| crystal | symmetry | theory | N(E) within ~0.2 eV of E_F [states/eV per atom] | average Fermi velocity [10⁵ m/s] |
|---|---|---|---|---|
| HfTi2Cu | P4/mmm, No. 123 | MS-PBEl | 0.945 | 2.164 |